Simulation summary

We ran LAK on r²SCAN geometries on an O atom (bonded to 2 In and 1 Ga; 3.11 Å from the defect) at an O vacancy holding one H (charge +1; as H on metal; the missing O was bonded to 1 In, 1 Ga and 1 Zn; nearest metals Ga at 1.6 Å, Zn at 2.1 Å, In at 2.5 Å, Zn at 3.0 Å and In at 3.6 Å) in a-InGaZnO4 (low density, 5.24 g/cc) (remark: such values missed their lab check; a learned potential made the glass) and found that its quadrupole coupling C_Q of ¹⁷O is 5.21 MHz.
When an O atom (bonded to 2 In and 1 Ga at 1.84 to 2.20 Å) in non-crystalline In-Ga oxide of metal composition In:Ga = 1:1 (defect-free quenched configuration #4) is calculated with LAK on r²SCAN geometries (remark: such values missed their lab check; a learned potential made the glass), the quadrupole coupling C_Q of ¹⁷O is 2.59 MHz.
We ran HSE06 on r²SCAN geometries on an O atom (bonded to 1 Ga and 2 Zn; 3.81 Å from the defect) at an O vacancy (charge +2; the missing O was bonded to 1 Ga and 2 Zn; nearest metals Zn at 2.0 Å, Ga at 2.1 Å, Zn at 2.3 Å, In at 3.5 Å and Ga at 3.6 Å) in In-Ga-Zn oxide (amorphous, 4:2:3 metal atomic ratio) (remark: such values missed their lab check; a learned potential made the glass; the sign means little, as η is near 1) and found that its quadrupole coupling C_Q of ¹⁷O is 2.95 MHz.
We ran HSE06 on r²SCAN geometries on an O atom (bonded to 2 In and 2 Zn; 2.70 Å from the defect) (the higher in coupling of 2 such) at an O vacancy holding one H (charge -1; as H on metal; the missing O was bonded to 3 In and 1 Zn; nearest metals In at 1.7 Å, In at 2.3 Å, In at 2.5 Å, In at 2.5 Å and Zn at 3.5 Å) in non-crystalline In-Zn oxide of metal composition In:Zn = 1:1 (remark: such values missed their lab check; a learned potential made the glass; it may ionize in a larger cell; metals trap two of the electrons, and in HSE06 such forms are almost never as stable as charge +1) and found that its quadrupole coupling C_Q of ¹⁷O is -1.85 MHz.
When an O atom (bonded to 2 Ga and 1 Zn; 2.69 Å from the defect) at an O vacancy holding one H (charge +1; as H on metal; the missing O was bonded to 1 In, 1 Ga and 1 Zn; nearest metals Zn at 1.8 Å, In at 2.2 Å, Ga at 2.7 Å, Zn at 3.3 Å and Zn at 3.7 Å) in amorphous In-Ga-Zn oxide (In:Ga:Zn = 1:3:2) is calculated with r²SCAN (remark: such values missed their lab check; a learned potential made the glass), the quadrupole coupling C_Q of ¹⁷O is 5.95 MHz and the field-gradient asymmetry η is 0.86.
When an O atom (bonded to 2 In and 1 Ga; 3.42 Å from the defect) at an O vacancy holding one H (charge +1; as H on metal; the missing O was bonded to 3 In and 1 Zn; nearest metals Zn at 1.9 Å, In at 2.1 Å, In at 2.5 Å, In at 2.6 Å and Zn at 3.5 Å) in In-Ga-Zn oxide (amorphous, 2:1:1 metal atomic ratio) is calculated with r²SCAN (remark: such values missed their lab check; a learned potential made the glass), the quadrupole coupling C_Q of ¹⁷O is 4.06 MHz and the field-gradient asymmetry η is 0.64.
When an O atom (bonded to 4 In at 2.12 to 2.26 Å) in amorphous In-Ga-Zn oxide (In:Ga:Zn = 3:1:2) (defect-free, quenched sample 7) is calculated with LAK on r²SCAN geometries (remark: such values missed their lab check; a learned potential made the glass), the quadrupole coupling C_Q of ¹⁷O is -1.33 MHz.
We ran HSE06 on r²SCAN geometries on an O atom (bonded to 3 Ga; 3.38 Å from the defect) at an O vacancy holding one H (charge -1; as H on metal; the missing O was bonded to 3 Ga; nearest metals Ga at 1.9 Å, Ga at 2.0 Å, Ga at 2.6 Å, Ga at 3.2 Å and Ga at 3.4 Å) in non-crystalline In-Ga oxide of metal composition In:Ga = 1:5 (remark: such values missed their lab check; a learned potential made the glass; metals trap two of the electrons, and in HSE06 such forms are almost never as stable as charge +1) and found that its quadrupole coupling C_Q of ¹⁷O is 5.65 MHz.
When an O atom (bonded to 1 In and 3 Zn; 2.53 Å from the defect) at interstitial H (charge -1; as H on metal; nearest metals Zn at 1.6 Å, Zn at 1.8 Å, In at 2.2 Å, Zn at 2.6 Å and Zn at 3.4 Å) in non-crystalline In-Zn oxide of metal composition In:Zn = 1:3 is calculated with r²SCAN (remark: such values missed their lab check; a learned potential made the glass; usually not the lowest form at this charge; includes a lasting rearrangement of the glass), the quadrupole coupling C_Q of ¹⁷O is 1.24 MHz and the field-gradient asymmetry η is 0.73.
We ran LAK on r²SCAN geometries on an O atom (bonded to 2 In and 1 Zn; 2.57 Å from the defect) at interstitial H (charge -1; as H on metal; nearest metals In at 1.8 Å, Zn at 1.9 Å, Ga at 2.7 Å, In at 2.9 Å and In at 3.3 Å) in amorphous In-Ga-Zn oxide (In:Ga:Zn = 3:1:1) (remark: such values missed their lab check; a learned potential made the glass; usually not the lowest form at this charge) and found that its quadrupole coupling C_Q of ¹⁷O is 4.81 MHz.
When an O atom (bonded to 3 In; to 3 In and 1 Ga without the defect; 2.81 Å from the defect) at an O vacancy (charge +2; the missing O was bonded to 2 In and 2 Ga; nearest metals Ga at 2.2 Å, In at 2.3 Å, In at 2.5 Å, Ga at 2.8 Å and Zn at 3.3 Å) in In-Ga-Zn oxide (amorphous, 4:1:1 metal atomic ratio) is calculated with r²SCAN (remark: such values missed their lab check; a learned potential made the glass; includes a lasting rearrangement of the glass), the quadrupole coupling C_Q of ¹⁷O is 5.93 MHz and the field-gradient asymmetry η is 0.18.
When an O atom (bonded to 1 In, 1 Ga and 2 Zn at 1.94 to 2.14 Å) in In-Ga-Zn oxide (amorphous, 1:1:2 metal atomic ratio) (defect-free quenched configuration #5) is calculated with LAK on r²SCAN geometries (remark: such values missed their lab check; a learned potential made the glass), the quadrupole coupling C_Q of ¹⁷O is 2.72 MHz.
When an O atom (of a hydroxyl; neighbours Zn at 1.99 Å (which has 4 O), In at 2.15 Å (6 O); H at 0.986 Å; 0.99 Å from the defect) at interstitial H (charge +1; as a hydroxyl; nearest metals Zn at 2.3 Å, Zn at 2.5 Å, In at 2.7 Å, Ga at 2.9 Å and Ga at 3.0 Å) in amorphous In-Ga-Zn oxide (In:Ga:Zn = 2:2:1) is calculated with HSE06 on r²SCAN geometries (remark: such values missed their lab check; a learned potential made the glass; includes a lasting rearrangement of the glass), the quadrupole coupling C_Q of ¹⁷O is -5.18 MHz and the field-gradient asymmetry η is 0.40.
When an O atom (bonded to 3 In and 1 Zn at 2.12 to 2.32 Å) in In-Ga-Zn oxide (amorphous, 10:1:1 metal atomic ratio) (defect-free quenched configuration #1) is calculated with r²SCAN (remark: such values missed their lab check; a learned potential made the glass; the sign means little, as η is near 1), the quadrupole coupling C_Q of ¹⁷O is 2.23 MHz and the field-gradient asymmetry η is 0.95.